With PBEsol, we obtain for CrCuAl (space group P4/nmm) a C33 of 242.3 GPa, a C44 of 114.8 GPa, a Hill-averaged Poisson ratio of 0.269, a polycrystalline longitudinal sound velocity of 6.799 km/s, a S-wave velocity of the polycrystalline material of 3.819 km/s and a θD^el of 550.0 K.
Calculations on a neutral interstitial oxygen atom (O_i) in HfNb2B4 (space group Immm) (supercell size: 35 atoms) with PBEsol yield a density of states N(E) averaged over approximately EF ± 0.4 eV of 0.194 states/eV per atom.
With r2SCAN, we obtain for ordered ScHf0.25Zr0.75IrCo (space group P-43m) a density of states N(E) averaged over approximately EF ± 0.4 eV of 0.361 states/eV per atom, a DOS spin polarization near EF of 56.49 % and a largest on-site spin moment of 1.472 μB.
With PBEsol, we obtain for a (010)-oriented surface of AgSnCrSe3 (space group Cmcm) (21.5 Å thick) a mean nearest-neighbor separation of 2.538 Å, a distance between the top and bottom atomic planes of the slab of 19.65 Å and a minimum distance between any two atoms of 2.418 Å.
With HSE12s, we obtain for a neutral zinc-on-rhodium antisite (Zn_Rh) (site 1 of 2) in Rh3Zn (space group I4/mmm) (supercell size: 32 atoms) a density of states N(E) averaged over approximately EF ± 0.4 eV of 0.584 states/eV per atom.
With rMS-RPBEl, we obtain for Ca3Pt4Si2 (space group C2/m) a density of states N(E) averaged over approximately EF ± 0.2 eV of 0.505 states/eV per atom.
Calculations on scheelite-type SrWO4 with PET-OMat-S (machine-learned potential) yield a bulk modulus B0 of 62 GPa. Experimentally, it has a bulk modulus of 64 GPa.
Calculations on the (11-20) surface of Sc2SbTe (space group R-3m) (8.2 Å film) with r²SCAN+SOC yield a density of states N(E) averaged over approximately EF ± 0.2 eV of 0.732 states/eV per atom.